DFT results

formula, symmetry, case, theory, result
NiWF6, #148, -, PET-OMat-S (machine-learned potential), lowest zone-center optical phonon frequency (negative if imaginary) 101.7 cm⁻¹
CdY2ScN, P4/mmm, -, PET-OMAD-S (machine-learned potential), lowest zone-center optical phonon frequency (negative if imaginary) 104.0 cm⁻¹
SrCaPb2O6, Pmc21, -, GGA-PBEsol, lowest zone-center optical phonon frequency (negative if imaginary) 41.94 cm⁻¹
ZrNb2C2, #71, -, PET-MAD-S 1.6 (machine-learned potential), lowest zone-center optical phonon frequency (negative if imaginary) 168.3 cm⁻¹
ordered Cd0.5Hg0.5Se0.25Te0.75, #156, -, GGA-PBEsol, lowest zone-center optical phonon frequency (negative if imaginary) 19.92 cm⁻¹
ordered ZnS0.75Te0.25, #156, -, Stillinger-Weber (force field), lowest zone-center optical phonon frequency (negative if imaginary) 55.18 cm⁻¹
BeAg2SnTe4, #121, +2.25% shear deformation between [100] and [001], PET-OMAD-S (machine-learned potential), lowest zone-center optical phonon frequency (negative if imaginary) 40.83 cm⁻¹
CuInSiTe4, #82, -, SevenNet-0 (machine-learned potential), lowest zone-center optical phonon frequency (negative if imaginary) 43.11 cm⁻¹
PtSBr2, P21/m, -, rVV10, lowest zone-center optical phonon frequency (negative if imaginary) 37.46 cm⁻¹
CaInSeS, #160, -, r²SCAN, lowest zone-center optical phonon frequency (negative if imaginary) 73.53 cm⁻¹
Li3Au4Zn, P4/mmm, -, PET-MAD-S 1.6 (machine-learned potential), lowest zone-center optical phonon frequency (negative if imaginary) 45.27 cm⁻¹
BaPbCl4, #123, -, GGA-PBEsol, lowest zone-center optical phonon frequency (negative if imaginary) 33.55 cm⁻¹; ⟨ε∞⟩ 3.842; polarization-averaged long-wavelength refractive index 1.960; refractive index difference ne − no -0.039